Simulation summary

HSE run on BaPb₂C₂O₆F₂ (space group R3̄m, No. 166), free-standing 2D crystal, 1 layer finished: computed E_gap = 5.11 eV